β-gallium sesquioxide, C_O–Vac_O pair, O sites: CN = 3 to Ga, d_avg = 1.91 Å, and CN = 4 to Ga, d_avg = 2.01 Å, M = 0 μB (q = 0), 1 μB (q = -1) by r²SCAN + one-dimensional multiphonon theory with HSE06 coupling (remark: one charge is never the lowest (negative U); one vibration describes it poorly; the host also self-traps holes; other routes probably dominate; such values missed their lab check badly, and real capture can be far faster) → direct nonradiative multiphonon hole capture cross section at room temperature, initial charge state -1 5.2e-22 cm²
diamond cubic Si in Fd-3m, Pt on Si's site next to Te on Si's site, net spin 1 μB at charge +1 and 0 μB at charge 0 by r²SCAN + one-dimensional multiphonon theory with HSE06 coupling (remark: the spin is unsure; from an extrapolated curve; other routes probably dominate; such values missed their lab check badly, and real capture can be far faster) → direct MPE electron capture cross section at room temperature (initial charge +1) 2.5e-15 cm², direct nonradiative multiphonon hole capture cross section at room temperature, initial charge state 0 4e-16 cm²
zinc-blende GaSb in F-43m, Cr on Ga's site, net spin 3 μB at charge 0 and 4 μB at charge -1 by r²SCAN + one-dimensional multiphonon theory with HSE06 coupling (remark: may be a broken-symmetry spin state; from an extrapolated curve; other routes probably dominate; such values missed their lab check badly, and real capture can be far faster) → direct MPE electron capture cross section at room temperature (initial charge 0) 3.2e-21 cm²
2H-aluminium nitride, Si_Al–Vac_N pair, μ_tot(q = 0) = 0 μB, μ_tot(q = -1) = 1 μB by DD-r²SCAN + one-dimensional multiphonon theory with HSE06 coupling (remark: a lower electronic state was found; from an extrapolated curve; other routes probably dominate; such values missed their lab check badly, and real capture can be far faster) → direct MPE electron capture cross section at room temperature (initial charge 0) 4.7e-18 cm²
ordered Hf₀.₅Zr₀.₅O₂ in Pc, #7, Ta_Hf–Hᵢ pair, total magnetic moment 1 μB for q = +1 and 0 μB for q = 0, metastable configuration at q = +1 by HSE06 + one-dimensional multiphonon theory (remark: one charge is never the lowest (negative U); a lower electronic state was found; one vibration describes it poorly; the host also self-traps holes; such values missed their lab check badly, and real capture can be far faster) → direct nonradiative multiphonon hole capture cross section at room temperature, initial charge state 0 4.2e-17 cm², direct nonradiative multiphonon hole capture cross section at T = 150 K, initial charge state 0 4.5e-17 cm², direct nonradiative multiphonon hole capture cross section at T = 450 K, initial charge state 0 5.2e-17 cm², hole trapping coefficient at room temperature via direct multiphonon emission, trap charge state 0 prior to capture 3.1e-10 cm³/s, activation energy of the hole capture cross section near 300 K for charge state 0 0.01 eV
4H-carborundum, Cᵢ–Oᵢ pair, total magnetic moment 0 μB for q = 0 and 1 μB for q = -1, metastable configuration at q = 0 by r²SCAN + one-dimensional multiphonon theory with HSE06 coupling (remark: other routes probably dominate; such values missed their lab check badly, and real capture can be far faster) → direct nonradiative multiphonon hole capture cross section at room temperature, initial charge state -1 3.7e-18 cm²
alpha-aluminum(III) oxide in R-3c, #167, La_Al–Vac_O pair, total magnetic moment 0 μB for q = +2 and 1 μB for q = +1, metastable configuration at q = +1 by HSE06 + one-dimensional multiphonon theory (remark: from an extrapolated curve; other routes probably dominate; such values missed their lab check badly, and real capture can be far faster) → direct MPE electron capture cross section at room temperature (initial charge +2) 2.5e-21 cm², direct MPE electron capture cross section at 150 K (initial charge +2) 1.2e-21 cm², direct MPE electron capture cross section at 450 K (initial charge +2) 1.2e-20 cm², direct multiphonon rate coefficient for electron capture at room temperature into the defect with initial charge q = +2 4.8e-14 cm³/s, E_σ for electron capture near 300 K, initial charge state q = +2 0.07 eV
rhombohedral lanthanum aluminium oxide in R-3c, #167, Hᵢ center, μ_tot(q = 0) = 1 μB, μ_tot(q = -1) = 0 μB by HSE06 + one-dimensional multiphonon theory (remark: one charge is never the lowest (negative U); one vibration describes it poorly; from an extrapolated curve; such values missed their lab check badly, and real capture can be far faster) → direct MPE electron capture cross section at room temperature (initial charge 0) 1.4e-14 cm², direct MPE electron capture cross section at 150 K (initial charge 0) 2.2e-14 cm², direct MPE electron capture cross section at 450 K (initial charge 0) 1.1e-14 cm², direct multiphonon rate coefficient for electron capture at room temperature into the defect with initial charge q = 0 2.2e-07 cm³/s, E_σ for electron capture near 300 K, initial charge state q = 0 -0.02 eV
hexagonal La2O3 in P-3m1, C on O's site, net spin 0 μB at charge +4 and 1 μB at charge +3, in a metastable form at charge +4 by HSE06 + one-dimensional multiphonon theory (remark: one charge is never the lowest (negative U); the host also self-traps holes; the repulsion is overstated; such values missed their lab check badly, and real capture can be far faster) → direct nonradiative multiphonon hole capture cross section at room temperature, initial charge state +3 5.4e-24 cm², direct nonradiative multiphonon hole capture cross section at T = 450 K, initial charge state +3 2.6e-22 cm², hole trapping coefficient at room temperature via direct multiphonon emission, trap charge state +3 prior to capture 4.2e-17 cm³/s, activation energy of the hole capture cross section near 300 K for charge state +3 0.25 eV
zinc-blende gallium monoarsenide in F-43m, #216, Si_As–Vac_As pair, μ_tot(q = +2) = 0 μB, μ_tot(q = +1) = 1 μB by r²SCAN + one-dimensional multiphonon theory with HSE06 coupling (remark: one charge is never the lowest (negative U); such values missed their lab check badly, and real capture can be far faster) → direct nonradiative multiphonon hole capture cross section at room temperature, initial charge state +1 3.2e-17 cm²
low quartz (silicon(IV) oxide), S_O–Liᵢ pair, μ_tot(q = +1) = 0 μB, μ_tot(q = 0) = 1 μB by DD-r²SCAN + one-dimensional multiphonon theory with HSE06 coupling (remark: one charge is never the lowest (negative U); the pair isn't bound at some charges; one vibration describes it poorly; from an extrapolated curve; other routes probably dominate; such values missed their lab check badly, and real capture can be far faster) → direct MPE electron capture cross section at room temperature (initial charge +1) 1.2e-18 cm²
zinc-blende ZnSe in F-43m, #216, Pb_Zn center, μ_tot(q = +2) = 0 μB, μ_tot(q = +1) = 1 μB by HISS + one-dimensional multiphonon theory with HSE06 coupling (remark: other routes probably dominate; such values missed their lab check badly, and real capture can be far faster) → direct nonradiative multiphonon hole capture cross section at room temperature, initial charge state +1 5.5e-21 cm²
tetragonal SrTiO3 in I4/mcm, vacancy of Ti, net spin 1 μB at charge -3 and 0 μB at charge -4 by DD-r²SCAN + one-dimensional multiphonon theory with HSE06 coupling (remark: one charge is never the lowest (negative U); depends on the cell's size; may include a distortion of the host itself; from an extrapolated curve; other routes probably dominate; such values missed their lab check badly, and real capture can be far faster) → direct nonradiative multiphonon hole capture cross section at room temperature, initial charge state -4 2.6e-18 cm²
wurtzite zinc monoxide, Sb_Zn center, total magnetic moment 0 μB for q = +3 and 1 μB for q = +2, metastable configuration at q = +3 by r²SCAN + one-dimensional multiphonon theory with HSE06 coupling (remark: one charge is never the lowest (negative U); from an extrapolated curve; near or past the s-wave limit, so it only shows fast capture; such values missed their lab check badly, and real capture can be far faster) → direct MPE electron capture cross section at room temperature (initial charge +3) 3.4e-12 cm²
monoclinic zirconium(IV) oxide, Pt_Zr center, μ_tot(q = +1) = 1 μB, μ_tot(q = 0) = 0 μB by DD-r²SCAN + one-dimensional multiphonon theory with HSE06 coupling (remark: the host also self-traps holes; from an extrapolated curve; near or past the s-wave limit, so it only shows fast capture; such values missed their lab check badly, and real capture can be far faster) → direct nonradiative multiphonon hole capture cross section at room temperature, initial charge state 0 1.2e-14 cm²
β-trisilicon tetranitride, P_Si–Oᵢ pair, μ_tot(q = 0) = 1 μB, μ_tot(q = -1) = 0 μB by HISS + one-dimensional multiphonon theory with HSE06 coupling (remark: it has rearranged away from the named sites; from an extrapolated curve; other routes probably dominate; such values missed their lab check badly, and real capture can be far faster) → direct nonradiative multiphonon hole capture cross section at room temperature, initial charge state -1 5.7e-16 cm²